DFT results

When the Nb_{Sn}–In_{Sn} pair in tetragonal rutile SnO2 (charge +1, spin 1/2, about Cs symmetry, nucleus: Sn with 6 O at 2.01 to 2.18 Å, 2.18 Å from the atom with the most spin) is calculated with PBEsol on HSE06 geometries (remark: the isotropic part lacks core polarization), the a_iso(¹¹⁹Sn) is 125 MHz and the A_dip(¹¹⁹Sn) (A∥ = A_iso + 2A_dip) is 3.14 MHz.